DFT results

According to r²SCAN+U+rVV10, CsZnFe$_2$Cl$_8$ (space group C2/m) has an average partial charge on cesium by Bader partitioning of 0.90 e, an average partial charge on zinc by Bader partitioning of 1.24 e, an average partial charge on iron by Bader partitioning of 1.49 e and an average partial charge on chlorine by Bader partitioning of -0.64 e.
At the r²SCAN+rVV10 shifted to the HSE06 gap level, C$_8$H$_4$N$_2$O$_2$ (space group P2$_1$/c) shows a direct absorption edge (α = 1 μm⁻¹) of 4.00 eV, a theoretical absorption edge offset above E$_g$ of 0.04 eV, a direct absorption edge (α = 10 μm⁻¹) of 4.11 eV, a direct contribution to the absorption coefficient at 589 nm of 0.00 per μm and a theoretical maximum power conversion efficiency of a 0.5 μm thick solar cell from direct absorption of 0.0 %.
According to r²SCAN+U, CuHgNiF6 (space group P42nm) has a magnitude of e²qQ/h at the Ni site of 18.3 MHz and a highest ν$_{NQR}$(Ni) of 9.16 MHz.
At the DFT-r2SCAN level, Hf$_2$BTe (space group R-3m) shows a theoretical band gap with SOC of 0.00 eV.